Simulation summary

Crystal, Space group, Method, Wavenumber of the lowest-lying optical phonon at the Brillouin zone centre (negative if imaginary) [cm⁻¹], Isotropic average of the lattice thermal conductivity tensor at 300 K [W m⁻¹ K⁻¹], Lattice thermal conductivity κ⊥ (normal to c) at 300 K [W m⁻¹ K⁻¹], Lattice thermal conductivity in the c direction at 300 K [W m⁻¹ K⁻¹], Average κL at 300 K (isotopically pure) [W m⁻¹ K⁻¹]
As1 Ga3 Sb2, P6_3mc, DFT-PBEsol, 29.73, 15.51, 17.36, 11.82, 15.80